compound & symmetry & method & remark & excess enthalpy over a mechanical mixture of P4/mmm Y3CuZn2 and P4/mmm Y3CuAg2 [meV/atom] \\
\hline
AgZn3Cu2Y6 & I4mm & DFT (r2SCAN) & doubtful: the k-mesh, or the interpolation on it, may be too coarse & 1.534 \\